| crystal | system | theory | remark | result |
|---|---|---|---|---|
| freestanding (010)-oriented HfO2 thin film 6 cation layers thick, cut from the ferroelectric orthorhombic Pca2_1 phase | clean slab at +1.5% equibiaxial strain, polar axis along [001] | HSE06 on r2SCAN+rVV10 geometries | this method missed its lab check; it may have no barrier to the lower form; only metastable; the k-mesh can miss a band edge | ionisation energy (from the bulk band edge, mean of both faces) 8.71 eV |
| t-ZrO2 (101) slab in vacuum (P42/nmc, 5 cation layers) | indexed with a = 3.6 Å, b = 3.6 Å, c = 5.2 Å, coverage of 4 H2O per 45 Å² on each surface | one-shot HSE06 on r2SCAN+rVV10 orbitals and geometries | this method missed its lab check; sensitive to the arrangement of H; the k-mesh can miss a band edge | ionisation energy (from the bulk band edge, mean of both faces) 6.59 eV |
| freestanding (111)-oriented Hf0.5Zr0.5O2 thin film 3 cation layers thick, cut from the ferroelectric orthorhombic Pca2_1 phase | polar axis c, Hf and Zr in alternate planes, in-plane lattice relaxed, with areas as cut, bare | HSE06 on r2SCAN+rVV10 geometries | this method missed its lab check; the k-mesh can miss a band edge | ionisation energy (from the bulk band edge, polarization's positive face) 7.34 eV; ionisation energy (from the bulk band edge, polarization's negative face) 8.62 eV |